Computed values

## ScGaAl2N4 (Pm), -0.5% biaxial strain in the (100) plane
r2SCAN results
calculated VBM–CBM gap: 3.52 eV

## CaZn5S4Te2 (P3m1)
rVV10 results
remark: doubtful: the gap is so narrow that the bands may be crossed or inverted
calculated VBM–CBM gap: 0.02 eV

## In5PSb4 (R3m), -1.5% biaxial strain in the (0001) plane
MACE-MPA-0 (machine-learned potential) results
strain energy: 4.390 meV per atom
average in-plane stress (tensile positive): -1.393 GPa

## SrAg2S2 (I4_1/amd), -2% uniaxial strain along [110]
M08-SO results
calculated VBM–CBM gap: 4.73 eV

## SnTe2 (P21/c)
LDA results
remark: without LO-TO splitting
top zone-centre optical mode: 186 cm-1

## Cs2CaH2F2 (I4/mmm), at 2 GPa
PET-MAD-S 1.6+D3(BJ) (machine-learned potential) results
minimum optical phonon frequency ω_min at the Γ point (imaginary modes negative): 57.90 cm-1

## NbVSi (P4/nmm)
LDA results
near-Fermi-level density of states (DOS, window half-width ≈ 0.2 eV): 0.541 states/eV per atom

## Ta10PdPt (C2/m)
rev-vdW-DF2 results
near-Fermi-level density of states (DOS, window half-width ≈ 0.4 eV): 0.875 states/eV per atom